* ordered Ta0.25Nb0.75P (No. 5), neutral P on the Ta site, 32-atom cell, from the pure elements: r²SCAN formation energy 4.66 eV
* LaIrNiAs2 (P4/nmm): PBEsol density of states within about 0.2 eV of the Fermi level 0.525 states/eV per atom
* Al2Ga4As5Sb (No. 156), neutral As self-interstitial, 36-atom cell: PBEsol+D3(BJ) calculated gap between filled and empty levels 0.000 eV
* Al5P2As2Sb (010) (No. 44), 4.0 Å film: r²SCAN mean distance to the nearest neighbour 2.363 Å, distance between the film's outermost nuclei 4.063 Å, shortest distance between two atoms 2.276 Å
* RhGe (rhodium germanide) (No. 62), (001) slab, 9.7 Å film: PET-MAD-S 1.6 (machine-learned potential) surface energy 1.60 J/m2
* CaCoNiAs2 (calcium cobalt nickel arsenide) (No. 119): PET-OMat-S (machine-learned potential) bulk modulus 83 GPa
* AlIn4As2Sb3 (010) (No. 8), 8.9 Å film: PBEsol electron affinity 3.93 eV
* CuPt-ordered In0.5Ga0.5P (11-20) (No. 160), 4.0 Å film: rSCAN ionization energy 5.81 eV
* GeSi3H, atomically thin sheet, with Cl for the outermost H: HSE06@PBE ionization energy 6.04 eV
* intermetallic NbW3 (010) (No. 65), 6.7 Å film: PBE (remark: doubtful) density of states within about 0.2 eV of the Fermi level 0.898 states/eV per atom
* Pt2Rh (P-3m1), (0001) surface, 13.6 Å film: WC calculated band gap 0.00 eV
* Sc3PbC (scandium lead carbide) (No. 123), under -1.5% of biaxial strain in the (001) plane (on the ordered crystal's own axes): PBEsol density of states within about 0.4 eV of the Fermi level 0.459 states/eV per atom
* trigonal Se (No. 154), neutral Se vacancy, 27-atom cell, from the pure elements: LDA (remark: doubtful: it includes the strain energy of another functional's geometry) formation energy 1.34 eV
* Mo3CrN4 (P-3m1): BLYP density of states within about 0.4 eV of the Fermi level 0.502 states/eV per atom
* ZrTi2N2O (I4mm), (110) surface, 4.4 Å film: PBEsol work function 2.58 eV
* Zn3In2S6 (zinc indium sulfide) (No. 156), Al-for-Zn substitution (site 3 of 3), 1 in 9: HSE06 calculated gap between filled and empty levels 0.000 eV